Simulation summary

- 1L-Ga2S3 (α-In2Se3 type), uniform polarization reversal at fixed lattice, starting with the fourfold metal below and sixfold above, s is the path length over all atoms: r²SCAN+rVV10 (remark: not checked against measurements) height of the middle anion above the metals' mean at s = 2.01 Å 0.00 Å